Calculated properties

Q: What does r²SCAN+SOC give for a (110)-oriented film of TiNiGe2 (ca. 10 Å thick, in the ordered crystal's own setting, outermost Ni sites occupied by Pt)?
A: The density of states within about 0.2 eV of the Fermi level is 0.595 states/eV per atom.